At the HSE level, AlMn [P4/mmm] (up-up-down spin configuration) (remark: doubtful) shows an energy difference ΔE with respect to the FM-initialised solution of 21.97 meV per Mn atom.

According to GGA-PBEsol, TiZrSi [P-62m] has a stiffness matrix element C33 of 201.1 GPa, a stiffness matrix element C44 of 108.8 GPa, a νH of 0.249, a longitudinal sound velocity vl (polycrystalline) of 7.001 km/s, a polycrystalline shear wave velocity of 4.047 km/s and an elastic-constant Debye temperature TD of 518.5 K.